Simulation summary

With r2SCAN+rVV10, we obtain for a surface Ta atom (bonded to 4 N, and to O of the adsorbate; level with the adsorbate-free surface's top heavy atom) beside reacted O3 (split into 3 × O (on Ta)) on clean (100) facet of the cubic polymorph of TaN (distorted structure) (coverage 0.65 per nm²) (remark: the thin slab distorts; the surface is metastable, as it has a lower form; other products may be lower) a shortest bond length Ta-N of 2.05 Å, a longest bond length Ta-N of 2.33 Å and a bond length Ta-O (to the adsorbate) of 1.72 Å. With r2SCAN+rVV10, we obtain for a Ta atom (in C8H24N4Ta; bonded to 4 N, and to O of the surface) of reacted Ta(NMe2)5 (split into C8H24N4Ta (on Al and O) and C2H6N (on Al)) on bare alpha-Al2O3 (0001) (coverage 0.73 per nm²) (remark: other products may be lower) a shortest bond length Ta-N of 1.90 Å, a longest bond length Ta-N of 2.19 Å, a bond length Ta-O (to the surface) of 2.10 Å and a height above the adsorbate-free surface's top heavy atom of 2.3 Å. Calculations on a Ta atom (in C8H24N4Ta; bonded to 4 N, and to 2 Ru and 2 Al of the surface) of reacted Ta(NMe2)5 (split into C8H24N4Ta (on Al and Ru), C2H5N (on Al and Ru) and H (on Ru)) on bare RuAl(110) surface (coverage 1.00 per nm²) with r2SCAN+rVV10 (remark: other products may be lower) yield a shortest bond length Ta-N of 2.01 Å, a longest bond length Ta-N of 2.22 Å, a shortest bond length Ta-Ru (to the surface) of 2.64 Å, a longest bond length Ta-Ru (to the surface) of 2.69 Å, a shortest bond length Ta-Al (to the surface) of 3.09 Å and a longest bond length Ta-Al (to the surface) of 3.30 Å. Calculations on a Ta atom (in C8H24N4Ta; bonded to 4 N, and to 2 W of the surface) of reacted Ta(NMe2)5 (split into C8H24N4Ta (on W) and C2H6N (on W)) on bare W(110) (coverage 0.88 per nm²) with r2SCAN+rVV10 (remark: other products may be lower) yield a shortest bond length Ta-N of 2.05 Å, a longest bond length Ta-N of 2.41 Å, a shortest bond length Ta-W (to the surface) of 2.69 Å, a longest bond length Ta-W (to the surface) of 2.87 Å and a height above the adsorbate-free surface's top heavy atom of 2.3 Å. Calculations on a Ta atom (in C12H29N3Ta; bonded to 3 N, and to 2 Si and Ti of the surface) of reacted Ta(NtBu)(NEt2)3 (split into C12H29N3Ta (on Si and Ti) and C4H10N (on Si and Ti)) on bare C54-TiSi2(001) (coverage 0.64 per nm²) with r2SCAN+rVV10 (remark: the thin slab distorts; the surface is metastable, as it has a lower form; other products may be lower) yield a shortest bond length Ta-N of 1.80 Å, a longest bond length Ta-N of 2.19 Å, a shortest bond length Ta-Si (to the surface) of 2.68 Å, a longest bond length Ta-Si (to the surface) of 2.72 Å, a bond length Ta-Ti (to the surface) of 3.32 Å and a height above the adsorbate-free surface's top heavy atom of 2.3 Å.